Calculated properties

With r2SCAN meta-GGA, we obtain for orthorhombic AuAg5La2Ca (Amm2) an average bond length from Au to its 3 closest atoms of 2.796 Å.
With HSEsol, we obtain for a cubic NiBaSb(110) slab (P2_13) (t_film = 9.7 Å) a work function Φ of 2.50 eV.
With HSE06 hybrid DFT, we obtain for Te replacing Sn (TeSn) in alpha-SnO (substituted fraction x = 1/16) (remark: doubtful: it includes the strain energy of another functional's geometry) a substitution energy of 3.37 eV.
With r2SCAN meta-GGA, we obtain for tetragonal Sn2Mn (I4/mcm) a net spin moment of 0.86 μB per atom.